Computed values

CrP₂F (space group Cmcm) by r2SCAN → E_f -0.91 eV atom⁻¹
Co₃TeO₆ (space group C2/c) by r2SCAN+U → E_f -1.30 eV atom⁻¹
Rb₂Hg₂ThI₆ (space group C2/m) by r2SCAN+rVV10 → E_f -1.18 eV atom⁻¹
C6H16N2S4W (space group P-1) by r2SCAN+rVV10 → E_f -0.29 eV atom⁻¹
ZrRhIrGa (space group I-4m2) by r2SCAN → E_f -0.90 eV atom⁻¹
MoCrNiIr (space group Pmmm) by r2SCAN → E_f -0.09 eV atom⁻¹
Nb₃Mn₈Al (space group Cm) by r2SCAN → E_f -0.08 eV atom⁻¹
Mg₂Au₃Zn (space group P4/mmm) by r2SCAN → E_f -0.49 eV atom⁻¹
MgNiIrZn (space group F-43m) by r2SCAN → E_f -0.25 eV atom⁻¹
RaSr₂Mn₂Si₄O₁₄ (space group C2) by r2SCAN+U → E_f -3.03 eV atom⁻¹
Na₂TlPuCl₆ (space group R3) by r2SCAN+rVV10 → E_f -2.07 eV atom⁻¹
HfPd4Al3 (space group R-3m) by r2SCAN → E_f -0.82 eV atom⁻¹
CsMnSeBr₆ (space group P1) by r2SCAN+U+rVV10 → E_f -0.89 eV atom⁻¹
NiPt₂Zn (space group Pmmm) by r2SCAN → E_f -0.36 eV atom⁻¹
MgSn (space group C2/m) by r2SCAN → E_f -0.07 eV atom⁻¹
EuCo₂Ga₈ (space group Pbam) by r2SCAN → E_f -0.34 eV atom⁻¹
La₃In₂Al₂ (space group C2/m) by r2SCAN → E_f -0.56 eV atom⁻¹
C8H2Cl2O4Zn (space group P21/c) by r2SCAN+rVV10 → E_f -0.56 eV atom⁻¹
Ca2Ir3 (space group Immm) by r2SCAN → E_f -0.46 eV atom⁻¹
ScMg₂TiCu₄ (space group P4/mmm) by r2SCAN → E_f -0.14 eV atom⁻¹
Pt₉Ga₂Sn (space group P4/mmm) by r2SCAN → E_f -0.44 eV atom⁻¹
Zr₂Au₄Zn₃ (space group C2/m) by r2SCAN → E_f -0.41 eV atom⁻¹
Rb₂PuBr₄F₂ (space group P-1) by r2SCAN+U → E_f -2.41 eV atom⁻¹
Cu2SO4 (space group C2/c) by r2SCAN → E_f -0.94 eV atom⁻¹ [experiment: Cu2SO4 (Fddd): formation enthalpy = -748 kJ/mol (298.15 K)]